We ran HSE06+D3(BJ) on C3H5AuClN [P21/m] (at p = 0.5 GPa) and found that its calculated smallest valence-to-conduction band gap at the same k-point is 4.766 eV. When ordered BaMo0.5W0.5O3 [Fm-3m] is calculated with WC, the magnetic moment per atom is 0.14 μB per atom.